First-principles data

Within r2SCAN, Bi4O7 (space group P-1, #2) is found to have a mass density of 9.14 g/cc, a decomposition energy ΔEd (compound minus competing phases) of -14 meV atom⁻¹ and an E_coh of 3.80 eV/atom.
Within Boltzmann equation in r2SCAN, Cu3K3As2 (space group R-3m, #166) is found to have a mean fractional phonon linewidth ⟨Γ/ω⟩ at T = 300 K from r²SCAN of 8.5 %.